Computed values

Sc2YInAl2N6 [P1, no. 1], neutral antisite Y on the Sc sublattice (YSc) (site 2 of 2), 36-atom host supercell, chemical potentials taken from the elemental phases
functional: PET-OMat-S (machine-learned potential)
formation energy: 0.4 eV

MgIr2Si(110) surface [Fm-3m, no. 225], film thickness 6.3 Å
functional: r²SCAN
density of states within about 0.2 eV of the Fermi level: 0.523 states/eV per atom

In8Se5S3 [Cm, no. 8], freestanding sheet, 2 monolayers
functional: PBE+D3(BJ)
cleavage energy: 0.3 J/m2

GaSb [P3m1, no. 156], neutral missing Ga atom (VGa), 36-site supercell, μ_Sb at the Sb-rich limit
functional: GGA-PBE
remark: doubtful: it includes the strain energy of another functional's geometry
formation energy: 1.2 eV

AuCuIn2O4(010) surface [C2/m, no. 12], film thickness 8.3 Å
functional: PET-OMat-S+D3(BJ) (machine-learned potential)
surface energy: 1.1 J/m2

As2Se3 [R-3m, no. 166], freestanding sheet, 1L
functional: HSE06+D3(BJ)
electron affinity: 4.4 eV

Al2O3(010) surface [Pnnm, no. 58], film thickness 9.7 Å
functional: GGA-PBE
mean distance to the nearest neighbour: 1.719 Å
distance between the film's outermost nuclei: 9.134 Å
shortest distance between two atoms: 1.687 Å

HfZrO4 [Pmmn], (100) surface, 5.4 Å film
functional: r²SCAN
theoretical band gap: 3.0 eV

ZnGeS3 [R3c, no. 161]
functional: PBE+D3(BJ)
formation energy: -0.4 eV/atom

fcc Cu(111) surface, film thickness 10.3 Å
functional: GGA-PBE
surface energy: 1.3 J/m2
observed: Cu (Fm-3m): mean surface energy = 1.725 J/m² (crystal-vapor)

Ni2Cu5(100) surface [C2/m, no. 12], film thickness 4.1 Å
functional: vdW-DF-C09
density of states within about 0.2 eV of the Fermi level: 0.867 states/eV per atom

CsYAg8(010) surface [C2/m, no. 12], film thickness 7.1 Å
functional: GGA-PBE
surface energy: 0.5 J/m2

PtNi2Al3 [Cmmm], Ga substituting for Al (14-fold site), 16.7% Ga
functional: rev-vdW-DF2
density of states within about 0.4 eV of the Fermi level: 0.396 states/eV per atom

TiMo3Te8 [Pm, no. 6], freestanding sheet, 2 monolayers
functional: PBE+D3(BJ)
mean distance to the nearest neighbour: 2.730 Å
height between the outermost atoms: 23.73 Å
mean spacing of the layers: 13.10 Å

HfZrS4 [P2/m, no. 10], Bi substitutional on Hf (BiHf), 1 out of 4
functional: PET-OMAD-S (machine-learned potential)
remark: doubtful: it includes the strain energy of another functional's geometry
substitution energy: 4.7 eV

NbAs2 [I4/mmm, no. 139]
functional: GGA-PBE
density of states within about 0.4 eV of the Fermi level: 0.440 states/eV per atom

CsGaRe2O6 [P4/mmm], N substituting for O (4-fold site), 16.7% N
functional: GGA-PBEsol
density of states within about 0.4 eV of the Fermi level: 0.475 states/eV per atom
largest spin moment on one atom: 0.363 μB

ZrCo6Si5Ge [P6mm]
functional: r2SCAN+rVV10
remark: doubtful: it includes the strain energy of another functional's geometry
formation energy: -0.5 eV/atom

TaSiC2 [P3m1], neutral Ta interstitial, 36-atom cell, from the pure elements
functional: GGA-PBE
formation energy: 4.9 eV

Mg6CuSb [Amm2], In substituting for Mg (next to 10 Mg and 2 Sb), 4.17% In
functional: r²SCAN
density of states within about 0.4 eV of the Fermi level: 0.308 states/eV per atom

zircon-type ScPO4(110) surface [I41/amd, no. 141], film thickness 7.0 Å
functional: GGA-PBE
electron affinity: 3.6 eV

KSbS2(001) surface [C2/c, no. 15], film thickness 5.9 Å
functional: GGA-PBE
ionization energy: 4.9 eV

AlIn4Ga3N8 [P-4, no. 81]
functional: MACE-MPA-0 (machine-learned potential)
formation energy: -0.3 eV/atom

Au4As5P [Cm, no. 8]
functional: SCAN
remark: doubtful: it includes the strain energy of another functional's geometry
energy of mixing from Au2P3 and Au2As3 in the C2/m structure: 34.24 meV/atom